DFT results

| Formula | Symmetry | Functional | Result |
|---|---|---|---|
| cubic YPb₃(111) surface | Pm3̄m | DFT-PBE | surface energy 0.39 J/m2 |
| Ba3Ir2Ga | P-31m | DFT-r2SCAN | formation energy -0.42 eV/atom |
| orthorhombic ScPS | Pnma | DFT-r2SCAN | formation energy -1.51 eV/atom |
| monoclinic K₂PO₄ | C2/m | DFT-r2SCAN | density 2.63 g/cm³; energy above competing phases 41 meV/atom; cohesive energy 4.58 eV/atom |
| hexagonal KSiBO₄ | P6₃ | DFT-r2SCAN | formation energy -2.72 eV/atom |
| 2H-copper scandium oxide | P6₃/mmc | DFT-HSE06 | net magnetic moment 0.00 μB/atom |
| monoclinic Cs₂Ag₂SnS₄ | P2/c | DFT-r2SCAN | formation energy -0.77 eV/atom |
| larnite (calcium orthosilicate) | - | G0W0 from r²SCAN | theoretical excess of the least direct gap over the band gap by G0W0, before the exciton 0.00 eV |
| tetragonal LaDyRu₂Si₂(001) surface | P4/nmm | DFT-r2SCAN | surface energy 0.39 J/m2 |
| monoclinic CsAu(IO₃)₄ | C2 | DFT-r2SCAN | depth of the self-trapped hole's level 2.13 eV; hole self-trapping energy 0.77 eV |
| Sb in −2% strained Ge(001) in the presence of As (Δμ = −0.3 eV) | - | r²SCAN | surface energy 0.632 J/m²; clearing potential -0.717 eV; mean surface stress 1.70 N/m; distance to a phase boundary 0.42 eV; segregation energy -1.67 eV |
| monoclinic YWN₃ | Cc | DFT-r2SCAN | volume 12.3 Å³/atom |